Simulation summary

Crystal, Case, Theory, Remark, Segregation energy from the same defect in bulk CuAl2 (negative if bound) [eV]
diffusion of the pair of substitutional Sn and a vacancy on Al sites along the (211) twin boundary in θ-CuAl2, -, PBEsol, not checked against measurements, -0.74
diffusion of the Cu self-interstitial along the coincidence interface of Al-terminated θ-CuAl2(001) with Ta-terminated WC-type TaN(0001), "matched at 3:15 surface cells, rotated by 15°, TaN strained by 0.1% and -3.7%", RPBE, the same calculation in r2SCAN missed its lab check; an idealized interface, -1.32